Simulation summary

Ir(111), with a quarter layer of O in fcc hollows (2×2), surface Ir atom (bonded to 9 Ir, and to I of the adsorbate; 1.2 Å below the adsorbate-free surface's top heavy atom; one of 2 alike) beside reacted SiH2I2 (split into HISi (on Ir and O), OH (with O from the slab, with no bond to the surface) and I (on Ir)), coverage 0.98 per nm² by r2SCAN on r2SCAN+rVV10 geometries (remark: other products may be lower) → Bader effective charge of iridium in the ground state -0.06 e, net Bader charge of the core-ionized iridium atom, core-hole charge included -0.21 e, spread of the Ir 4f7/2 initial-state shifts across like atoms (highest minus lowest) 0.06 eV